PET-OMat-S+D3(BJ) (machine-learned potential) predicts that TiBr2 (space group #160) has a volume per atom of 22.3 Å^3/atom. TPSSh gives wurtzite H4NF (at 6 GPa) a calculated minimum direct band gap of 7.940 eV.